DFT results

formula & space group & system & theory & result \\
\hline
SnMn2MgO6 & R3 & substitutional fluorine on the oxygen site (F_O) (site 1 of 2), 1/24 substitution & r2SCAN+rVV10 & calculated widest DOS gap near the Fermi level EF 0.815 eV; calculated occupied-unoccupied gap 0.815 eV \\
WMoNb2V4Te16 & Amm2 & - & DFT (LDA) & DOS within ~0.4 eV of EF 0.571 states/eV per atom; spin polarisation of the electronic states near the Fermi level -9.08 %; largest atomic spin magnetic moment 1.044 μ_B \\